Calculated properties

| crystal | space group | case | theory | result |
|---|---|---|---|---|
| ZrAgGa2 | P4/mmm, #123 | pressure: 1.5 GPa | PBEsol | frequency of the lowest Γ-point optical mode (negative values denote imaginary frequencies) 97.70 1/cm |
| In4P2AsSb | P-4m2, #115 | - | PBEsol | frequency of the lowest Γ-point optical mode (negative values denote imaginary frequencies) 38.77 1/cm; average lattice thermal conductivity at 300 K 12.43 W/(m·K); 300 K lattice thermal conductivity (LTC) transverse to the c axis 13.91 W/(m·K); lattice thermal conductivity parallel to c (300 K) 9.472 W/(m·K); mean phonon thermal conductivity κ_ph at 300 K, excluding phonon-isotope scattering 12.47 W/(m·K) |
| Mo3Cu | P2/m, #10 | - | PBEsol | frequency of the lowest Γ-point optical mode (negative values denote imaginary frequencies) 53.89 1/cm |
| SrLaO4 | Cm, #8 | under biaxial strain of +2.25% in the (100) plane, other dimensions fixed | PBEsol | frequency of the lowest Γ-point optical mode (negative values denote imaginary frequencies) 97.99 1/cm |